DFT results

Compound; Case; Method; Remark; lg of the uptake rate on TiN(100) relative to that on SiO2, at 250 °C; lg of the uptake rate on TiN(100) relative to that on SiO2, at 350 °C
bare TiN(100) surface versus an amorphous SiO2 surface with 4.1 OH per nm²; "initial uptake of (2,4-dimethylpentadienyl)(ethylcyclopentadienyl)ruthenium after the inhibitor butanal (100 Pa; a full layer wherever it stays), precursor at 10 Pa"; transition-state theory on r2SCAN+rVV10 (no better than guessing on published processes); "this method missed its lab check on sticking probabilities; first steps on ideal surfaces, not a film's selectivity; one patch of a glass that a learned potential made; the slab has a lower form; this approach missed its lab check on selectivity; uptake on SiO2 is rough; uptake on TiN(100) may be too low"; -52.9; -45.4